First-principles data

1. copper dialuminide (CuAl2) (No. 140), H interstitial: r²SCAN relaxation volume V_rel calculated with a supercell of 192 lattice sites 6.3 Å3, nearest defect atom–Al distance 1.64 angstrom, net atomic charge of the H defect atom from Bader analysis -0.94 e
2. Si2ON2 (Cmc21), Be on Si's site: DD-RSH-CAM (remark: this charge state isn't settled) distance between Be and its nearest neighbor O in the -1 charge state 1.55 angstrom, displacement of Be from the lattice site in charge state -1 0.12 angstrom, distance between Be and its nearest neighbor O in the -2 charge state 1.58 angstrom, displacement of Be from the lattice site in charge state -2 0.03 angstrom